compound	system	theory	remark	in-plane IR intensity per cell (x + y) [km/mol]
α-cristobalite SiO2(101) with 4.9 single silanols per nm²	band of the antisymmetric C-H stretch of CH3 bonded to Si (6 modes per cell) at the reacting site before the step O-SiMe3* + MoO2Cl2 → O-MoO2Cl* + SiMe3Cl (earlier: SiMe3(NMe2) binds at O-H and loses NMe2 as HNMe2), 1.6 nm² cell	DFT-PBEsol	not checked against measurements; rough, from few k-points	15